Q: What does ωB97X-D3(BJ) give for gaseous InHCl⁻ (singlet, anion of: chlorohydridoindium)?
A: The In–H interatomic distance is 1.882 angstrom, the In–Cl interatomic distance is 2.567 angstrom and the θ_Cl-In-H is 94 deg.

Q: What does GGA-PBEsol give for Cu replacing In (CuIn) in zincblende indium(III) phosphide [#216] (in the q = -2 charge state)?
A: The isotropic on-site force constant of Cu is 5.7 eV/Å².

Q: What does transition-state theory on RPBE with r2SCAN+rVV10's prefactor give for a single Ti adatom on Cu(111) under 1.5% of biaxial tension (remark: not checked against measurements; only a scale, as the barrier is under 3 kT)?
A: The single-path hopping rate in the most favorable direction at 25 °C is 1.4e+12 s⁻¹, the single-path hopping rate in the most favorable direction at 100 °C is 1.4e+12 s⁻¹, the single-path hopping rate in the most favorable direction at 250 °C is 1.5e+12 s⁻¹ and the single-path hopping rate in the most favorable direction at 400 °C is 1.6e+12 s⁻¹.

Task: estimate the ωB97M-V/C-PCM//B3LYP-D4 result for Si-C bond breaking in the Si(OH)<sub>3</sub>-CH<sub>2</sub>SiH<sub>3</sub> model cluster for SiC or SiCO (etchant: H<sub>3</sub>PO<sub>4</sub>, solvent: water) (3 extra explicit H2O, [etchant] = 1 M, dissociative mechanism) (remark: this method missed its lab check; the change with temperature is unreliable).
Answer: log10 of the per-bond transition state theory rate in s⁻¹ at 80 °C in 1 M etchant -10.7 and log10 of the per-bond transition state theory rate in s⁻¹ at 160 °C in 1 M etchant -8.2

Q: What does r2SCAN with HSE06 band edges give for Y replacing Al (YAl) in ordered Sc<sub>0.125</sub>Al<sub>0.875</sub>N [#8] (chemically ordered alloy, host site 2a with 4-fold N coordination, d<sub>avg</sub> = 1.91 Å, in the growth limit that most favors the defect, μ_Y = -2.89 eV and μ_Al = -2.23 eV vs. the elements) (remark: the host itself is unstable; the chemical potentials are unsure; not converged with the cell's size; not checked against measurements)?
A: The energy of formation for net charge 0 with the electron chemical potential at the VBM is 1.57 eV, the energy of formation for net charge -1 with the electron chemical potential at the VBM is 6.97 eV and the energy of formation for net charge -2 with the electron chemical potential at the VBM is 12.76 eV.

Q: What does transition-state theory on CCSD(T)//PBE0-D3(BJ) give for the gas-phase reaction GeH3(NCO) → GeH2 + HNCO (remark: not checked against measurements)?
A: The decadic logarithm of k∞ in s⁻¹ at a temperature of 200 °C is -14.6, the decadic logarithm of k∞ in s⁻¹ at a temperature of 300 °C is -9.7 and the decadic logarithm of k∞ in s⁻¹ at a temperature of 400 °C is -6.2.

Task: estimate the PBEsol on r2SCAN geometries result for the recoil ejection of SiH from the surface of Si(111), with one H on each top Si atom (kick along the outward normal to the group SiH as a whole, which has 3 Si-Si bonds to the surface and whose Si lies 1.50 Å below the highest atom, 1.15 nm² cell at 0 K) (remark: the same calculation in r2SCAN missed its lab check on differences between elements' cohesive energies).
Answer: unrelaxed binding energy of SiH (cost of removal as a neutral unit, all atoms fixed) 6.85 eV

Task: estimate the PBEsol on rescaled r2SCAN geometries result for the F interstitial (F<sub>i</sub>) in Ir (iridium) [#225] (1 bar F<sub>2</sub> atmosphere, in the absence of compound formation) (remark: not checked against measurements).
Answer: log10 of the equilibrium concentration of dissolved F in atoms per host atom at 100 °C -67.2, log10 of the equilibrium concentration of dissolved F in atoms per host atom at 400 °C -39.2 and log10 of the equilibrium concentration of dissolved F in atoms per host atom at 800 °C -26.2